Compound  Symmetry  Case  Theory  Remark  Result
Sc6Ir3Cu2Ag  Immm  -  HSE06 hybrid DFT  -  volume 17.2 Å³ per atom
L12 CrPd3  -  -  HSE06 hybrid DFT  doubtful  volume 15.0 Å³ per atom
In2AlPSb2  Cm  at 4 GPa  PET-OMat-S (machine-learned potential)  without LO-TO splitting  highest zone-center phonon 433 cm⁻¹
MgHgSeTe  Cm  -  HISS  -  volume 30.7 Å³ per atom
BaCaCu4Si4  Cmmm  -  MACE-MPA-0 (machine-learned potential)  -  bulk modulus 78 GPa
SnHg2ZnS4  I-42m  -  DFT (PBEsol)  without LO-TO splitting  highest zone-center phonon 294 cm⁻¹
AlB2-type scandium diboride  -  -  r2SCAN+D3(BJ)  -  resistivity times mean free path, ρλ (along c) 12.10 10⁻¹⁶ Ω m²
ScRhNiCd  F-43m  -  PBEsol+SOC  -  calculated band gap 0.00 eV